DFT results

Task: estimate the r2SCAN result for cubic CdBa2SbO6 (Fm-3m).
Answer: average DOS within approximately ±0.2 eV of the Fermi level 0.951 states/eV per atom

Q: What does PBEsol give for tetragonal Mo3Ti (P4/mmm)?
A: The average DOS within approximately ±0.2 eV of the Fermi level is 0.783 states/eV per atom, the Fermi velocity averaged over the Fermi surface is 5.620 10⁵ m/s, the polycrystalline shear modulus in the Voigt-Reuss-Hill approximation is 82.22 GPa, the VRH Young's modulus is 221.2 GPa, the elastic stiffness c11 is 335.7 GPa and the elastic stiffness c12 is 218.3 GPa.